DFT results

crystal; space group; case; method; remark; result
Sc2B3N5; I-4m2; -; DFT (r2SCAN); doubtful; hole conductivity effective mass (directional harmonic mean) 1.123 m_e
K4Cu2PSb; Amm2; -; DFT-PBEsol; doubtful; hole conductivity effective mass (directional harmonic mean) 1.605 m_e
Ta3NbO10; Cm; -; optB88-vdW; doubtful; hole conductivity effective mass (directional harmonic mean) 2.178 m_e
Cu2ZnSnS2Se2; P1; -; DFT (r2SCAN); -; hole conductivity effective mass (directional harmonic mean) 0.238 m_e
W2VReS8; Imm2; -; DFT (r2SCAN); -; hole conductivity effective mass (directional harmonic mean) 0.794 m_e
Ca2BiInS5; Cmc2_1; under 6 GPa; N12; -; hole conductivity effective mass (directional harmonic mean) 0.676 m_e
TlRbLi2TeSe; Pm; +3% equibiaxial strain in (001), other strain components zero; DFT-PBEsol; -; "hole conductivity effective mass (directional harmonic mean) 0.509 m_e; energy relative to the unstrained structure 6.208 meV/atom; average of the two in-plane principal stresses (tension taken as positive) 1.155 GPa"
MgSbS2I; C2/m; -; DFT-PBEsol; -; hole conductivity effective mass (directional harmonic mean) 0.585 m_e
In5AlAs2P4; P1; -; DFT-PBEsol; -; hole conductivity effective mass (directional harmonic mean) 0.155 m_e
wolframite indium orthoniobate; -; [010] axis strained uniaxially by +1.5%; DFT (LDA); doubtful; hole conductivity effective mass (directional harmonic mean) 1.982 m_e
LiAuH2S2; Pm; -; DFT (r2SCAN); -; hole conductivity effective mass (directional harmonic mean) 0.376 m_e
C4H3BrN2; P2_1/c; -; MS-B86bl; -; hole conductivity effective mass (directional harmonic mean) 2.059 m_e
CTe2; Pa-3; -; r²SCAN+rVV10; -; "hole conductivity effective mass (directional harmonic mean) 0.663 m_e; polycrystalline shear modulus in the Voigt-Reuss-Hill approximation 3.34 GPa; E_VRH 8.86 GPa; C11 12.26 GPa; C12 6.57 GPa"
C14H24Si2; C2/m; -; r²SCAN+D3(BJ); doubtful; hole conductivity effective mass (directional harmonic mean) 2.813 m_e
Rb2CaBr2I2; I4/mmm; -; DFT-PBEsol; doubtful; hole conductivity effective mass (directional harmonic mean) 1.571 m_e
C14H8Se2; P2_1/c; under biaxial strain of +2% in the (100) plane; r²SCAN+D3(BJ); -; hole conductivity effective mass (directional harmonic mean) 3.058 m_e